Simulation summary

Within HSE06, Pt2Rb4S2TeSe in Cm is found to have a computed VBM–CBM gap of 2.06 eV.
As measured, CuGaO2 (phase not stated) has an optical gap of 3.6 eV (direct absorption edge, at F and L points). CuGaO2 in C2/m was studied in evGW0@r2SCAN, where its computed VBM–CBM gap equals 2.38 eV.